Calculated properties

HSE06 on r2SCAN geometries predicts that a Ga atom (bonded to 4 O; 2.90 Å from the defect) at interstitial H (charge -1; as H on metal; nearest metals Ga at 1.6 Å, Zn at 2.1 Å, Zn at 2.8 Å, Ga at 2.9 Å and Zn at 3.5 Å) in a-GaZnO (Ga:Zn = 2:1) (remark: such values missed their lab check; a learned potential made the glass; usually not the lowest form at this charge; includes a lasting rearrangement of the glass; the sign means little, as η is near 1) has a C_Q(⁷¹Ga) of -20.6 MHz.
HSE06 on r2SCAN geometries gives a Ga atom (bonded to 4 O; 3.80 Å from the defect) at an O vacancy holding one H (charge +1; as H on metal; the missing O was bonded to 3 Ga and 1 Zn; nearest metals Ga at 1.7 Å, Ga at 2.1 Å, Ga at 2.3 Å, Zn at 2.8 Å and Ga at 3.5 Å) in a-GaZnO (Ga:Zn = 5:1) (remark: such values missed their lab check; a learned potential made the glass) a C_Q(⁷¹Ga) of -19.5 MHz.